According to DFT (r2SCAN), Ce2Ir3Ge5 (Ibam) has a ΔEf of -0.81 eV atom⁻¹. At the DFT (r2SCAN) level, CsClO₃ (R3m, #160) shows a dE_g/dP of -78.8 meV/GPa, a calculated V(dE_g/dV) of 1.38 eV, a calculated change in the smallest direct energy gap per unit volumetric strain of 1.38 eV and a K of 17.5 GPa. At the DFT (r2SCAN) level, LiRh₃Sn₅ (Pbcm, #57) shows a calculated band-gap energy (incl. SOC) of 0.00 eV. At the r2SCAN+rVV10 level, Ra₃GaN₃ (P6₃/m, #176) shows a Vzz at the Ra nucleus of 44.6 ×10²¹ V/m², an EFG asymmetry (Ra) of 0.06, a Vzz at the Ga nucleus of 19.1 ×10²¹ V/m², an EFG asymmetry (Ga) of 0.00, an absolute value of the nuclear quadrupole coupling constant of gallium of 78.9 MHz and a highest Ga NQR frequency of 39.4 MHz.